compound	space group	case	theory	remark	result
Mo3NbTa4	Pmmm	neutral Ta-on-Nb antisite defect, supercell size: 32 atoms	HSEsol	-	density of states within about 0.4 eV of the Fermi level 0.792 states/eV per atom
discandium carbide (Sc2C)	P-3m1	Sc-site Pb, site fraction 1/18	TM	-	density of states within about 0.4 eV of the Fermi level 0.744 states/eV per atom
InMgZr2	I4/mmm	(100)-oriented surface, 6.5 Å slab	r2SCAN meta-GGA	-	density of states within about 0.2 eV of the Fermi level 1.226 states/eV per atom
HfNi2Ru4Sc5	I4/mmm	-	MACE-MPA-0 (machine-learned potential)	-	volume 16.5 Å³ per atom
Sc2AgGa2	C2/m	(010) surface, 6.3 Å film	DFT (PBEsol)	-	surface energy 1.56 J/m²
Ga3In9SbSe11	P-62m	pair arrangement: intermediate	MACE-MPA-0+D3(BJ) (machine-learned potential)	-	interaction energy of the pair (negative for attraction) 0.004 eV
Al11InSb12	Cm	-	SOGGA	-	density of states within about 0.4 eV of the Fermi level 0.316 states/eV per atom
SnGe3	Cmcm	-	optB88-vdW	-	density of states within about 0.2 eV of the Fermi level 0.056 states/eV per atom
S2Se6TaW3	Pm	Se-site Sb (site 5 of 6), site fraction 1/12	optB88-vdW	-	density of states within about 0.4 eV of the Fermi level 0.473 states/eV per atom
GeTa	P213	-	r2SCAN+SOC	-	density of states within about 0.4 eV of the Fermi level 0.335 states/eV per atom
HfTe4Ti	Imma	(110)-oriented surface, 5.5 Å slab	DFT (PBEsol)	-	electron affinity 4.87 eV
Mg4SnS3Te2	Cm	-	DFT (PBEsol)	-	onset of strong absorption (10 per μm) 1.942 eV; reflectance at 589 nm 38.94 %; refractive index at 589 nm 4.167; extinction coefficient at 589 nm 0.775; refractive index at 193 nm 1.585; extinction coefficient at 193 nm 2.529
potassium azide (KN3)	R-3m	-	N12-SX	-	computed band gap 5.49 eV
Ag4InS8Y3	C2/m	Ag-site Co (site 1 of 3), site fraction 1/8	DFT (PBEsol)	doubtful	substitution energy 1.71 eV
Ge4Se3Te	P21/m	sheet, layer count 1	mBEEF	-	electron affinity 3.45 eV
Al2CoNi2	-	(001) film, film thickness ~7 Å, plane indexed on the ordered lattice	DFT (PBEsol)	-	density of states within about 0.2 eV of the Fermi level 0.668 states/eV per atom
Pt2CuGa	I4/mmm	-	DFT-LDA	-	density of states within about 0.2 eV of the Fermi level 0.248 states/eV per atom; mean Fermi velocity 9.734 10⁵ m/s
HfTi3Zn4	P4/mmm	-	HSE06 hybrid DFT	-	computed gap between filled and empty levels 0.000 eV
Ta10W	C2/m	(001)-oriented surface, 12.3 Å slab	HSE06 hybrid DFT	doubtful: it includes the strain energy of another functional's geometry	surface energy 3.01 J/m²
AgInZr2	P4/mmm	(110)-oriented surface, 4.4 Å slab	HLE17	-	density of states within about 0.2 eV of the Fermi level 1.792 states/eV per atom
Mo3Ta5	C2/m	Ta-site Ti (site 3 of 3), site fraction 1/15	HSE06 hybrid DFT	-	density of states within about 0.4 eV of the Fermi level 0.665 states/eV per atom
O2SeSr4Te	Amm2	-	SevenNet-l3i5 (machine-learned potential)	-	energy of formation -2.25 eV per atom
AgCl6InK	C2	(100)-oriented surface, 13.8 Å slab	r2SCAN meta-GGA	doubtful: the gap is so narrow that the bands may be crossed or inverted	computed smallest direct gap 0.058 eV
SnY6Zn5	C2/m	Zn-site Ni (site 2 of 3), site fraction 1/10	HSE06 hybrid DFT	-	density of states within about 0.4 eV of the Fermi level 0.525 states/eV per atom